Simulation summary

We ran optB88-vdW//rev-vdW-DF2 on the reaction CoCp(CO)* → Co(Cp)* + CO* on Co/Si-terminated CoSi2(110) (remark: this method puts whole depositions too far uphill) and found that its reaction energy at infinite separation of the adsorbed species is -0.33 eV.

We ran r2SCAN-D4/SMD//B3LYP-D4 on the solution-phase reaction NH2OH + Si(OH)2(SiH3)2 → Si(OH)2(ONH2)(SiH3) + SiH4 (solvent: water) (undissociated solutes at 1 mol L⁻¹ in pure water, no explicit solvent molecules) (remark: checked against only a few measurements) and found that its ΔG_rxn at 25 °C is -110.1 kJ/mol.

We ran PBEsol on rescaled r2SCAN geometries on one nitrogen atom introduced into the amorphous WSi2 structure (not ZPE-corrected, mean across cells) (remark: not checked against measurements; for H in metallic glasses such barriers are mostly above the measured ones; a learned potential made the glass) and found that its activation energy for permeation per atom relative to N2 gas is 1.04 eV and its diffusion barrier is 1.93 eV.

We ran PBE0-D3(BJ) on r2SCAN+rVV10 geometries on one CH4 molecule in Si32P4O74 model of phosphosilicate glass with one phosphorus atom per eight silicon atoms (remark: not checked against measurements; the glass is a bond-switching model; in some cells the gas only turns or shifts at the saddle, or counted from a lower form of the glass, or one of the path's saddles is unconfirmed, so the barrier may be too low) and found that its median Ea for permeation (highest transition state on the easiest route through the glass vs. the free gas, n = 5 cells) is 1.28 eV and its migration barrier from the lowest-energy site to the highest saddle point on the most favorable path through the glass, median across 5 simulation cells is 1.59 eV.

When a Ga atom (bonded to 4 O; 3.66 Å from the defect) at an O vacancy (charge +2; the missing O was bonded to 1 In, 2 Ga and 1 Zn; nearest metals Ga at 2.1 Å, Ga at 2.2 Å, In at 2.5 Å, Zn at 2.8 Å and Ga at 3.7 Å) in InGaZnO4 (amorphous, low density, 5.53 g/cm³) is calculated with r²SCAN (remark: not checked against measurements; a learned potential made the glass; without the cell's charged background, about 0.2 eV higher per unit of positive charge; with the core hole its sign may differ), the initial-state Ga 1s core-level shift (CLS) from the mean Ga binding energy in the defect-free film is -0.03 eV and the initial-state chemical shift of the Ga 1s XPS binding energy from the same atom's defect-free value is 0.02 eV.

When Sr-doped polar orthorhombic Hf0.5Zr0.5O2 (Pca2₁) with Sr on 3.12% of cation sites and charge-compensating vacancies on 1.56% of O sites (single-domain (111) epitaxial film at -1% in-plane biaxial strain, single Zr16Hf15SrO63 SQS, 1 ∥ long axis, 3 ∥ polarization defined relative to the fluorite phase) is calculated with r2SCAN+rVV10, the frozen-ion piezoelectric stress coefficient e33 is 0.60 C/m2, the e33^int is -2.31 C/m2 and the C33 (clamped-ion) is 436 GPa.

We ran r²SCAN on B_i in cubic TaC (space group Fm-3m, #225) (most favorable position, B surrounded by 3 C and 1 Ta atoms, supplied by B2H6 decomposition with H2 evolution) (remark: not checked against measurements) and found that its solution energy E_sol excluding zero-point energy is 4.11 eV and its E_sol (with ZPE) is 3.80 eV.

We ran LAK on r2SCAN geometries on a Ga atom (with a share of the trapped electrons; neighbours O at 1.88, 1.90 and 1.94 Å; nearest metal Ga at 2.36 Å; 1.5 Å from the defect) at an O vacancy (charge 0; the missing O was bonded to 3 Ga; nearest metals Ga at 1.5 Å, Ga at 1.7 Å, Ga at 2.7 Å, Zn at 3.1 Å and Zn at 3.2 Å) in amorphous Ga-Zn oxide (Ga:Zn = 1:1) (remark: such values missed their lab check; a learned potential made the glass) and found that its nuclear quadrupole coupling constant C_Q of ⁷¹Ga is -29.5 MHz and its ηQ is 0.67.

We ran RPBE-D3//r2SCAN+rVV10 on CoCp(CO)2 adsorbed on bare Si0.5Ge0.5(100), with buckled dimers (p(2×2)) (not dissociated, surface concentration 0.82E14 cm-2) (remark: the same calculation in r2SCAN+rVV10 missed its lab check; partly dissociated, with a bond stretched by over 18%; one random arrangement of the alloy) and found that its adsorption energy, defined as E(adsorbate/surface) − E(surface) − E(free adsorbate) is -1.21 eV.

When an O atom (bonded to 3 Ga; 3.29 Å from the defect) at interstitial H (charge -1; as a hydroxyl; nearest metals Ga at 2.6 Å, Ga at 2.6 Å, Ga at 2.8 Å, Ga at 2.9 Å and Ga at 3.1 Å) in Ga2O3 with an amorphous structure is calculated with r²SCAN (remark: such values missed their lab check; a learned potential made the glass; metals trap two of the electrons, and in HSE06 such forms are almost never as stable as charge +1; includes a lasting rearrangement of the glass), the ¹⁷O NMR quadrupolar coupling parameter C_Q is 6.54 MHz and the ηQ is 0.33.

When the reaction Al(N(CH3)2)2* + TiCl4* → Al(N(CH3)2)2Cl* + TiCl3* on Al-terminated γ-TiAl(110) is calculated with harmonic transition-state theory on rev-vdW-DF2 (remark: this method missed its lab check on barriers; the program warned about an electronic state; close to its periodic image, so may depend on the cell's size), the log₁₀(k_−1/s⁻¹), reverse step, per site with θ = 1 for each reacting adsorbate, T = 300 °C is 10.4.

We ran LAK on r2SCAN geometries on an O atom (neighbours Zn at 1.82 Å (which has 4 O), Ga at 1.82 Å (4 O), Zn at 1.94 Å (4 O); 3.88 Å from the defect) at an O vacancy holding one H (charge -1; as H on metal; the missing O was bonded to 1 In, 2 Ga and 1 Zn; nearest metals Ga at 1.7 Å, Ga at 1.7 Å, Zn at 1.9 Å, In at 2.6 Å and Ga at 3.2 Å) in amorphous oxide with a metal composition of In:Ga:Zn = 1:3:6 (remark: such values missed their lab check; a learned potential made the glass; metals trap two of the electrons, and in HSE06 such forms are almost never as stable as charge +1) and found that its ¹⁷O NMR quadrupolar coupling parameter C_Q is -4.96 MHz and its ηQ is 0.51.

When the gas-phase DEA pathway from W(CF3)F5 to the fragment anion CF3⁻ and its neutral counterpart WF5 is calculated with r2SCAN-D4//ωB97X-D3(BJ) (remark: not checked against measurements), the minimum energy thermochemically required for the reaction at 0 K is 0.47 eV.

When one HCl molecule in organosilicate glass (SiCOH) with one methyl group to three Si (modelled as Si30C10O55H30) (at one cell's lowest site, centred 2.58 Å from the nearest atom of the undisturbed glass, closest contact H to O 1.78 Å) is calculated with r2SCAN on r2SCAN+rVV10 geometries (remark: not checked against measurements; the glass is a bond-switching model), the incorporation energy E_inc (free-gas reference, negative means bound) is -0.24 eV.

We ran r2SCAN-D4//ωB97X-D3(BJ) on the gas-phase dissociative ionization e⁻ + Hdmae → CH2NMe2⁺ + CH2OH + 2 e⁻ (parent molecule: 2-dimethylaminoethanol) and found that its minimum energy thermochemically required for the reaction at 0 K is 8.69 eV.

When a C atom (in C5CrO5; bonded to O and Cr; one of 2 alike) of reacted Cr(CO)6 (split into C5CrO5 (on Al and Ru) and CO (on Al and Ru)) on clean (110) surface of RuAl (coverage = 1.00/nm2) is calculated with r2SCAN+rVV10 (remark: other products may be lower), the interatomic distance between bonded C and O atoms is 1.14 angstrom, the interatomic distance between bonded C and Cr atoms is 1.91 angstrom and the height along the surface normal, measured from the adsorbate-free slab's topmost heavy atom is 3.2 angstrom.